1. K–Ge pair (neutral atoms, isolated), for the lowest state found, signed by the polarity of the germanium end: scalar-relativistic r2SCAN dipole moment function μ(R) at R = 1.8 Å -6.46 D, dipole moment function μ(R) at R = 2 Å -6.67 D, dipole moment function μ(R) at R = 2.2 Å -6.01 D, dipole moment function μ(R) at R = 2.4 Å -7.21 D, dipole moment function μ(R) at R = 2.6 Å -8.02 D
2. interstitial H near the interface of amorphous Al2O3 on amorphous InGa3Zn2O8, 0.6 Å into the amorphous InGa3Zn2O8 from interface 1, bonded to 1 O at charge +1, bonded to 1 Ga + 1 Zn at charge -1: TASK (remark: one site in one model; a metastable level in HSE06; the glass itself may hold the carrier; the H stays a proton, with its electrons on the stack's own atoms; not converged with the cell's size; its depth differs with its charge; the same calculation in HSE06 missed its lab check) 0/-1 CTL referenced to the VBM of amorphous InGa₃Zn₂O₈ 0.83 eV
3. Cu₂O(100) slab with 5.6 bridge-bonded OH per nm² (native Cu oxide model), reaction [C2H3O2]* + Hf(NMe2)4 → NMe2* + [C2H3O2]Hf(NMe2)3* (Hf(NMe2)4 = tetrakis(dimethylamido)hafnium) at a full inhibitor layer of acetic acid (bound by AcOH + OH* → C2H3O2* + H2O; 5.6 per nm²), A = 1.43 nm² per cell: r2SCAN+rVV10 (remark: an unconfirmed saddle) atoms-in-molecules (AIM) charge of the reacting Cu atom at the transition state 0.71 e, atoms-in-molecules (AIM) charge of the reacting O atom at the transition state -1.23 e, atoms-in-molecules (AIM) charge of the reacting Hf atom at the transition state 2.50 e, atoms-in-molecules (AIM) charge of the reacting N atom at the transition state -1.23 e
4. Ag₅Pb₂O₆ (P3̄1m, no. 162), r2SCAN-optimized geometry: PBEsol + Boltzmann transport with a constant relaxation time (remark: the same calculation in r2SCAN missed its lab check on Hall coefficients for a constant mean free path) initial slope dρ_H/dB of the ordinary Hall resistivity for B ∥ a at 295 K (negative if electron-like) -5.17 ×10⁻¹⁰ m³/C, low-field ordinary Hall coefficient RH at 295 K for B ∥ c -13.0 ×10⁻¹⁰ m³/C, directionally averaged low-field Hall coefficient R0 at T = 295 K -7.78 ×10⁻¹⁰ m³/C
5. rhodium metal (Rh) (Fm3̄m, no. 225), (110) facet, surface relaxed with 1×1 periodicity, 16.1 Å slab terminated at a 1.34 Å interplanar gap, Rh lying 1.20 Å inward of the highest surface atom: r2SCAN (remark: r2SCAN probably overstates the clean faces' magnetism) z − z_bulk (z along the outward surface normal) 0.03 Å, magnitude of the lateral shift from the unrelaxed bulk position 0.00 Å, QTAIM atomic charge 0.00 e, nearest-neighbor Rh-Rh distance 2.619 Å, local magnetic moment 0.49 μB
6. H-terminated Ge(110), reaction H* + H* → H2(g) (recombinative desorption) at two top atoms that surface each other across a trough (Ge-H and Ge-H), A = 1.36 nm² per surface cell: rev-vdW-DF2//r2SCAN+rVV10 (remark: r2SCAN+rVV10 missed its lab check on barriers) activation energy barrier (Ea) 1.47 eV, backward barrier from the adsorbed products 0.11 eV
7. zinc-blende ZnSe (F-43m), C on Se's site: r2SCAN with HSE06 band edges E_ZPL (hole capture, initial charge -2) 1.29 eV, relaxation energy for hole capture in charge state -2 0.28 eV, mean phonon energy Eph for capture of a hole by the -2 charge state 29 meV, S (Huang–Rhys, lower bound) for h⁺ capture at q = -2 9.6, classical nonradiative hole-trapping barrier (defect charge -2 before capture) 0.94 eV, PL band width W(300 K) for hole capture by the -2 state 0.30 eV
8. LuGe2 (Cmcm), (111) top surface, current in that plane and perpendicular to [10-1], single crystal with fully diffuse surfaces: r2SCAN + a Boltzmann size-effect model (remark: not checked against measurements; its bulk resistivity comes from a calculation that missed its lab check) thin-film resistivity at 295 K and 5 nm thickness 72.1 uOhm cm, thin-film resistivity at 295 K and 10 nm thickness 58.3 uOhm cm, thin-film resistivity at 295 K and 20 nm thickness 51.4 uOhm cm
9. amorphous InGaZnO_x (In/Ga/Zn molar ratio 2/1/1), O atom (bonded to 2 In and 1 Zn; 3.54 Å from the defect) at interstitial H (charge +1; as a hydroxyl; nearest metals Ga at 2.5 Å, Zn at 2.6 Å, In at 2.7 Å, Zn at 2.8 Å and In at 3.0 Å): r2SCAN (remark: such values missed their lab check; a learned potential made the glass; includes a lasting rearrangement of the glass) ¹⁷O quadrupolar coupling constant C_Q 3.24 MHz, ηQ 0.53
10. wurtzite GaN co-doped with Sr (12.5% of cation sites) and Ge (12.5% of cation sites), zero external stress, random alloy modelled by one Ga₃₆Sr₆Ge₆N₄₈ SQS: r2SCAN (remark: the same calculation in r2SCAN+rVV10 missed its lab check) high-frequency dielectric constant perpendicular to the c axis 5.82, high-frequency dielectric constant parallel to the c axis 5.88
11. 4H-SiC(0001) with a full monolayer of hydrogen atop the surface silicon atoms, surface Si atom (bonded to H and 2 C, and to O of the adsorbate; 0.3 Å above the adsorbate-free surface's top heavy atom) beside adsorbed atomic O, surface concentration Γ = 1.02 nm⁻²: r2SCAN ΔSCF on r2SCAN+rVV10 geometries (remark: at best metastable, as a reacted form is lower; a bond of the surface opens) Si 2p3/2 XPS peak position on a binding-energy scale zeroed at the adsorbate-free surface's vacuum level and calibrated with one measured line 105.71 eV, Si 2p3/2 binding energy shift relative to the substrate peak 0.08 eV, initial-state contribution to the substrate-referenced silicon 2p3/2 binding-energy shift -0.38 eV, final-state term of ΔEB(Si 2p3/2) relative to the substrate peak 0.46 eV
12. parallel-stacked bilayer MoS₂ in AbA BcB registry, -4% equibiaxial strain, bottom-up stacking notation, uppercase anions: rev-vdW-DF2 (remark: not checked against measurements; sensitive to the choice of valence shells) van der Waals gap (distance between facing atomic planes) 3.091 Å